crystal & space group & case & functional & relative volume change [%] \\
\hline
Fe$_4$Pt$_6$CoNi & P4/mmm, No. 123 & at 6 gigapascals & GGA-PBEsol & -2.130 \\